Computed values

PET-MAD-S 1.6 (machine-learned potential) run on rhombohedral As2 Ga5 N2 P1 (space group R3m, No. 160) finished: volume = 17 Å^3/atom
DFT-r2SCAN run on rhombohedral Li1 O3 U1 (space group R-3c, No. 167) finished: volume = 13 Å^3/atom